Simulation summary

According to r2SCAN+rVV10, H2 adsorbed on methylated amorphous SiO2 (a model of SiOCH), with 2.8 Si-CH3 and 1.4 OH per nm², carrying the product of O-H* + Ru(PhEt)(Et-chd) → O-Ru(PhEt)(Et-chd·H)* (in-plane cell area 1.45 nm²) (remark: not checked against measurements; one patch of a glass that a learned potential made; the slab may have a lower form) has a molecular adsorption energy (negative if bound) of -0.05 eV.